First-principles data

Calculations on ordered Sn0.75Ge0.25S (No. 146) (gap: HSE06, wavelength: 1000, thickness: 500) with r2SCAN with independent particles and HSE06's gap, at 1000 nm yield a n at 1000 nm (for ħω < direct E_g) of 3.38 and a birefringence at 1000 nm (if below the direct band gap) of 0.038.